r2SCAN predicts that a Ga atom (bonded to 4 O; 3.00 Å from the defect) at an O vacancy holding two H (charge 0; as two H on metals; the missing O was bonded to 2 Ga and 1 Zn; nearest metals Ga at 1.7 Å, Zn at 2.6 Å, Ga at 2.6 Å, Ga at 3.1 Å and Ga at 3.1 Å) in amorphous indium gallium zinc oxide with an atomic ratio of In:Ga:Zn = 1:2:1 (remark: not checked against measurements; a learned potential made the glass; includes a lasting rearrangement of the glass; with the core hole its sign may differ) has a Ga 1s BE shift (initial state only) vs. mean Ga BE of the defect-free film of -0.11 eV and a defect-induced initial-state shift in the Ga 1s binding energy of the same atom of 0.08 eV.
r2SCAN predicts that a Ga atom (bonded to 5 O; 3.47 Å from the defect) at interstitial H (charge -1; as H on metal; nearest metals In at 1.8 Å, In at 1.9 Å, Ga at 2.6 Å, Ga at 3.0 Å and Ga at 3.1 Å) in a-InGaO (In:Ga = 1:2) (remark: not checked against measurements; a learned potential made the glass; usually not the lowest form at this charge; includes a lasting rearrangement of the glass; without the cell's charged background, about 0.2 eV higher per unit of positive charge; with the core hole its sign may differ) has a Ga 1s BE shift (initial state only) vs. mean Ga BE of the defect-free film of -0.11 eV and a defect-induced initial-state shift in the Ga 1s binding energy of the same atom of -0.06 eV.
r2SCAN gives a Ga atom (with a share of the trapped electrons; neighbours O at 1.84, 1.86 and 1.87 Å; nearest metal In at 2.58 Å; 1.82 Å from the defect) at an O vacancy holding one H (charge -1; as H on metal; the missing O was bonded to 1 In and 2 Ga; nearest metals Ga at 1.8 Å, In at 2.1 Å, Ga at 2.1 Å, Ga at 3.4 Å and Ga at 3.6 Å) in amorphous In-Ga oxide (In:Ga = 1:5) (remark: not checked against measurements; a learned potential made the glass; metals trap two of the electrons, and in HSE06 such forms are almost never as stable as charge +1; without the cell's charged background, about 0.2 eV higher per unit of positive charge; with the core hole its sign may differ) a Ga 1s BE shift (initial state only) vs. mean Ga BE of the defect-free film of -0.59 eV and a defect-induced initial-state shift in the Ga 1s binding energy of the same atom of -0.10 eV.
r2SCAN predicts that a Ga atom (bonded to 4 O; 3.88 Å from the defect) at interstitial H (charge -1; as H on metal; nearest metals Zn at 1.6 Å, Ga at 1.7 Å, Ga at 3.0 Å, Ga at 3.1 Å and Ga at 3.6 Å) in a-GaZnO (Ga:Zn = 5:1) (remark: not checked against measurements; a learned potential made the glass; usually not the lowest form at this charge; without the cell's charged background, about 0.2 eV higher per unit of positive charge; with the core hole its sign may differ) has a Ga 1s BE shift (initial state only) vs. mean Ga BE of the defect-free film of -0.04 eV and a defect-induced initial-state shift in the Ga 1s binding energy of the same atom of 0.06 eV.